Simulation summary

Ba2CuO4 in I4/mmm, Ag incorporated on the Cu sublattice, site fraction 1/5 / DFT-HSE06 (remark: doubtful: the cells may differ in a second way, such as a distortion that only some of them made, so their differences needn't come from the stated change) / substitution energy: 0.8 eV
Ga2SeTe2 in Cm, Bi incorporated on the Te sublattice, site fraction 1/14 / SOGGA / substitution energy: 1.1 eV
Fe2Ni7 in P-31m, Pd substituting for Ni (next to 6 Fe and 6 Ni), 1 in 21 / DFT-r2SCAN / substitution energy: 0.3 eV
In2GaAl3P6 in Pm, Ge incorporated on the In sublattice (site 2 of 2), site fraction 1/4 / DFT-r2SCAN / substitution energy: 1.4 eV
Ga3AlP2Sb2 in R3m, Zn substituting for Ga (site 1 of 3), 1 in 12 / DFT-r2SCAN / substitution energy: 0.1 eV
Mg3Cd3S2Se4 in P3m1, Sb incorporated on the Cd sublattice (next to 3 S and 1 Se), site fraction 1/12 / DFT-PBEsol / substitution energy: 2.5 eV
Ga3AlPSb3 in Amm2, Si incorporated on the Sb sublattice (next to 4 Ga), site fraction 1/12 / DFT-PBEsol / substitution energy: 0.5 eV
Zr2Ti2VN5 in R-3m, Na incorporated on the Zr sublattice, site fraction 1/8 / MACE-MPA-0 (machine-learned potential) / substitution energy: 2.1 eV
HfPd5Al in P4/mmm, Cd incorporated on the Pd sublattice (12-fold site), site fraction 1/20 / PET-MAD-S 1.6 (machine-learned potential) / substitution energy: 1.0 eV
LaPdAgAl2 in Cmme, Pb substituting for Al (5-fold site), 1 in 12 / BEEF-vdW (remark: doubtful: it includes the strain energy of another functional's geometry) / substitution energy: 0.8 eV
zinc metasilicate ilmenite, As incorporated on the Si sublattice, site fraction 1/8 / r2SCAN+D3(BJ) (remark: doubtful: it includes the strain energy of another functional's geometry) / substitution energy: 6.7 eV
CV2 in P-3m1, P incorporated on the C sublattice, site fraction 1/9 / optPBE-vdW (remark: doubtful: it includes the strain energy of another functional's geometry) / substitution energy: 1.8 eV
SnSb2Te4 in R-3m, Sc incorporated on the Sb sublattice, site fraction 1/8 / rVV10 / substitution energy: -2.5 eV
Sc3In2GaN6 in P-3m1, C substituting for N (next to 3 Ga and 3 In), 1 in 18 / r2SCAN+D3(BJ) / substitution energy: 3.3 eV
MgTe (magnesium telluride) in F-43m, Ge incorporated on the Te sublattice, site fraction 1/16 / DFT-r2SCAN / substitution energy: 4.3 eV
Rb2Sb2Al2O7 in P-3m1, F incorporated on the O sublattice (5-fold site), site fraction 1/14 / DFT-r2SCAN / substitution energy: 0.0 eV
Ta6CrRu in I4/mmm, Fe incorporated on the Ru sublattice, site fraction 1/4 / DFT-PBEsol / substitution energy: 0.8 eV
LaCuIn in P31m, Zn incorporated on the In sublattice, site fraction 1/9 / DFT-r2SCAN / substitution energy: 0.7 eV
ScRh3Si7 in R-3c, Pb substituting for Si (9-fold site), 1 in 28 / vdW-DF2 (remark: doubtful: it includes the strain energy of another functional's geometry) / substitution energy: 2.3 eV
CdCN2 (cadmium carbodiimide) in R-3m, Be incorporated on the Cd sublattice, site fraction 1/13 / DFT-PBEsol / substitution energy: -1.2 eV
CsK2ScP2O8 in P-3m1, Na substituting for K, 1 in 4 / PET-OMat-S (machine-learned potential) / substitution energy: 0.4 eV
BiInMn2O6 in R3, Sn incorporated on the Bi sublattice, site fraction 1/4 / r2SCAN-L (remark: doubtful: it includes the strain energy of another functional's geometry) / substitution energy: -0.2 eV
LiAgGa2S4 in I-4, Zn incorporated on the Ag sublattice, site fraction 1/4 / DFT-HSE06 (remark: doubtful: it includes the strain energy of another functional's geometry) / substitution energy: 1.0 eV
Ta3Nb2VC6 in P3m1, Ti incorporated on the Ta sublattice (site 2 of 3), site fraction 1/12 / SG4 (remark: doubtful: it includes the strain energy of another functional's geometry) / substitution energy: -0.8 eV
ordered Hg0.6Zn0.4Te in Cm, Ga incorporated on the Zn sublattice, site fraction 1/6 / r2SCAN+D3(BJ)-ATM (remark: doubtful) / substitution energy: 1.0 eV
ordered Sc0.75In0.25N in I4/mmm, Ge incorporated on the In sublattice, site fraction 1/4 / DFT-r2SCAN (remark: doubtful) / substitution energy: 1.2 eV
cubic Laves phase TaCo2, Ir incorporated on the Co sublattice, site fraction 1/16 / AM05 (remark: doubtful: it includes the strain energy of another functional's geometry) / substitution energy: -0.3 eV
HfCuAl2 in P4/mmm, vanadium incorporated on the Hf sublattice, site fraction 1/8 / r2SCAN+D3(BJ) / substitution energy: 0.8 eV
Sc2AgGa in Fm-3m, Pb incorporated on the Ga sublattice, site fraction 1/8 / PET-OMAD-S (machine-learned potential) / substitution energy: 0.3 eV
UNCl (uranium nitride chloride) in P4/nmm, Ta incorporated on the U sublattice, site fraction 1/8 / DFT-PBEsol / substitution energy: 2.2 eV
monoclinic zinc molybdenum oxide, Pb incorporated on the Zn sublattice, site fraction 1/8 / DFT (LDA) (remark: doubtful: it includes the strain energy of another functional's geometry) / substitution energy: 1.6 eV
Na2PbCdCl6 in R3, Ag incorporated on the Na sublattice (site 1 of 2), site fraction 1/8 / DFT-PBEsol / substitution energy: 2.9 eV